Calculations on YCuOTe (space group P4/nmm) with GGA-PBEsol yield a calculated E_g (direct) of 1.803 eV.